Calculated properties

cobalt(II) selenide (CoSe) in R3m, bismuth at the selenium position (BiSe), substituted fraction x = 1/15 / r2SCAN / near-Fermi-level density of states (DOS, window half-width ≈ 0.4 eV): 0.674 states/eV per atom
Ba2Mg3AlGe4 in P-4m2, arsenic at the germanium position (AsGe) (site 1 of 3), As doping level: 5% / r2SCAN (remark: doubtful: the cells may differ in a second way, such as a distortion that only some of them made, so their differences needn't come from the stated change) / near-Fermi-level density of states (DOS, window half-width ≈ 0.4 eV): 0.193 states/eV per atom
Pd4SiP in I4_1/amd / MS-PBEl / near-Fermi-level density of states (DOS, window half-width ≈ 0.4 eV): 0.567 states/eV per atom
Y2AgGe2 in P4/mbm / HISS / near-Fermi-level density of states (DOS, window half-width ≈ 0.4 eV): 0.325 states/eV per atom
NiAs-type TiSe in P63/mmc, Zn substituting for Ti, 1 in 18 / HSE06 / near-Fermi-level density of states (DOS, window half-width ≈ 0.4 eV): 0.444 states/eV per atom
Y3Pd3Ag2 in P6_3/mcm / HSE06 / near-Fermi-level density of states (DOS, window half-width ≈ 0.4 eV): 0.504 states/eV per atom
TaNiPdAu in F222 / HSE12s / near-Fermi-level density of states (DOS, window half-width ≈ 0.4 eV): 0.555 states/eV per atom / GH: 57.65 GPa / E_Hill: 159.3 GPa / VRH Poisson's ratio: 0.381 / longitudinal wave velocity of the polycrystalline aggregate: 4.428 km/s / aggregate shear-wave velocity VS: 1.940 km/s
LaNiRhSn2 in P4/nmm, neutral Rh vacancy, 30-atom cell / r2SCAN+rVV10 / near-Fermi-level density of states (DOS, window half-width ≈ 0.4 eV): 0.550 states/eV per atom
Cu3AsS4 in P-43m, tin at the copper position (SnCu), substituted fraction x = 1/12 / r2SCAN / near-Fermi-level density of states (DOS, window half-width ≈ 0.4 eV): 0.387 states/eV per atom
HfTiAl2 in P4/mmm, neutral Ti-on-Hf antisite, 32-atom cell / HISS / near-Fermi-level density of states (DOS, window half-width ≈ 0.4 eV): 0.449 states/eV per atom
Zr2Pd9Cu in P4/mmm, hafnium at the zirconium position (HfZr), substituted fraction x = 1/4 / PBEsol / near-Fermi-level density of states (DOS, window half-width ≈ 0.4 eV): 0.641 states/eV per atom
A15 Nb3Ir, lutetium at the iridium position (LuIr), Lu doping level: 6.25% / PBEsol / near-Fermi-level density of states (DOS, window half-width ≈ 0.4 eV): 0.762 states/eV per atom
L12 NbRh3 / rSCAN (remark: doubtful: the average over energy may be far from the value at the Fermi level itself, and can even change the other way) / near-Fermi-level density of states (DOS, window half-width ≈ 0.4 eV): 0.603 states/eV per atom
Zr3InN in Cmcm, neutral zirconium monovacancy (VZr) (15-fold site), calculated in a cell of 30 atoms / HISS / near-Fermi-level density of states (DOS, window half-width ≈ 0.4 eV): 0.447 states/eV per atom
CaYAgIn in F-43m / r2SCAN+rVV10 / near-Fermi-level density of states (DOS, window half-width ≈ 0.4 eV): 0.481 states/eV per atom
Sc2MoAl3 in R-3m, hafnium at the scandium position (HfSc), substituted fraction x = 1/16 / HSE06 / near-Fermi-level density of states (DOS, window half-width ≈ 0.4 eV): 0.516 states/eV per atom
Zr3C2O in C2/m / r2SCAN / near-Fermi-level density of states (DOS, window half-width ≈ 0.4 eV): 0.261 states/eV per atom
YbCuBi in Cmc2_1, zinc at the copper position (ZnCu), substituted fraction x = 1/8 / PBEsol (remark: doubtful) / near-Fermi-level density of states (DOS, window half-width ≈ 0.4 eV): 2.481 states/eV per atom
ScTiCu4GaAl in P4/mmm, Pb substituting for Al, 1 in 4 / r2SCAN / near-Fermi-level density of states (DOS, window half-width ≈ 0.4 eV): 0.301 states/eV per atom
RhAl5 in I4/mcm / optB88-vdW / near-Fermi-level density of states (DOS, window half-width ≈ 0.4 eV): 0.333 states/eV per atom
Mg7TiH16 in Fm-3m, neutral Ti interstitial, 24-atom cell / HSE06 / near-Fermi-level density of states (DOS, window half-width ≈ 0.4 eV): 0.070 states/eV per atom / total spin magnetic moment of the cell: 1.991 Bohr magnetons / highest spin moment of any atom: 0.631 Bohr magnetons
Mg2HfPt3 in P-3m1 / PBEsol / near-Fermi-level density of states (DOS, window half-width ≈ 0.4 eV): 0.474 states/eV per atom / stiffness matrix element C11: 221.8 GPa / stiffness matrix element C12: 124.3 GPa / stiffness matrix element C13: 94.38 GPa / stiffness matrix element C33: 251.5 GPa / stiffness matrix element C44: 17.75 GPa
Hf3Cr2Mn7 in C2/m, neutral antisite manganese on the hafnium sublattice (MnHf) (20-fold site), calculated in a cell of 36 atoms / PBEsol (remark: doubtful) / near-Fermi-level density of states (DOS, window half-width ≈ 0.4 eV): 1.262 states/eV per atom / spin polarisation in the vicinity of the Fermi level: 12.79 % / total spin magnetic moment of the cell: 5.375 Bohr magnetons / highest spin moment of any atom: 3.349 Bohr magnetons
Hf6RhSn2 in P-62m, niobium at the hafnium position (NbHf) (13-fold site), substituted fraction x = 1/18 / HSE06 / near-Fermi-level density of states (DOS, window half-width ≈ 0.4 eV): 0.555 states/eV per atom
Fe4Co2PtNi in P4/mmm, Pd substituting for Pt, 1 in 4 / PBEsol / near-Fermi-level density of states (DOS, window half-width ≈ 0.4 eV): 1.153 states/eV per atom / spin polarisation in the vicinity of the Fermi level: -29.38 % / total spin magnetic moment of the cell: 57.84 Bohr magnetons / highest spin moment of any atom: 2.651 Bohr magnetons
HfNb4MoN6 in R3, W substituting for Hf, 1 in 4 / HSE06 / near-Fermi-level density of states (DOS, window half-width ≈ 0.4 eV): 0.086 states/eV per atom
Sr2RhGa in R3m, lithium at the gallium position (LiGa), substituted fraction x = 1/7 / r2SCAN / near-Fermi-level density of states (DOS, window half-width ≈ 0.4 eV): 0.660 states/eV per atom
Ti4TaN4 in I4/m / HSE06 / near-Fermi-level density of states (DOS, window half-width ≈ 0.4 eV): 0.296 states/eV per atom
Sc4IrCu2Zn in R-3m, neutral scandium monovacancy (VSc) (14-fold site), calculated in a cell of 32 atoms / HSE06 / near-Fermi-level density of states (DOS, window half-width ≈ 0.4 eV): 0.516 states/eV per atom
technetium tribromide (TcBr3) in Pmmn, tungsten at the technetium position (WTc), W doping level: 25% / optPBE-vdW / near-Fermi-level density of states (DOS, window half-width ≈ 0.4 eV): 0.798 states/eV per atom
Sr3Pt4Ga7 in P-1 / r2SCAN / near-Fermi-level density of states (DOS, window half-width ≈ 0.4 eV): 0.397 states/eV per atom
LaIrSb in P31m, neutral antisite antimony on the iridium sublattice (SbIr) (next to 6 La and 3 Sb), calculated in a cell of 27 atoms / PBEsol / near-Fermi-level density of states (DOS, window half-width ≈ 0.4 eV): 0.578 states/eV per atom